Simulation summary

[r2SCAN] Zn3Cu2Nb (P4/mmm, no. 123): enthalpy of formation = -0.12 eV per atom
[r2SCAN] Al2BeS4 (I-4, no. 82): enthalpy of formation = -1.24 eV per atom